Computed values

compound; symmetry; case; method; remark; net spin on the atom (in its Voronoi cell) [electrons]
hafnia (HfO2); Pca21, no. 29; tungsten at the hafnium position, charge -1, spin 3/2, about C1 symmetry, nucleus: Hf with 7 O at 2.05 to 2.27 Å, 3.4 Å from the atom with the most spin; PBEsol on HSE06 geometries; the electron may be partly the host's own; 0.017
4H-silicon carbide; -; tantalum at an interstitial site, 4H polytype, charge +2, spin 1/2, about Cs symmetry, nucleus: C with 4 Si at 1.88 to 1.89 Å, 4.61 Å from the atom with the most spin, mean of 2 alike; r²SCAN on HSE06 geometries; -; 0.008